## wurtzite gallium nitride, complex of interstitial nitrogen and tin at the gallium position, charge 0, C1 but nearly Cs symmetry
HSE06 at r²SCAN's lattice results
d(N–N) at the defect: 1.538 Å

## clean β-Si₃N₄(0001) surface, N atom (bonded to N, and to N and Si of the surface) of intact adsorbed N2O, coverage 0.67 per nm²
r²SCAN+rVV10 results
remark: the surface is metastable, as it has a lower form
internuclear distance of the nitrogen-nitrogen bond: 1.26 Å
N–N(surface) bond distance: 1.37 Å
N(adsorbate)-Si(surface) bond distance: 2.16 Å
height h above the top non-H atom of the adsorbate-free slab: 0.5 Å

## monoclinic ZrO2 in P21/c, N on O's site next to N on O's site, charge +2, at a 3-fold site of O, C1 symmetry
PBEsol at r²SCAN's lattice results
remark: the ground state's spin is unsure
d(N–N) at the defect: 1.258 Å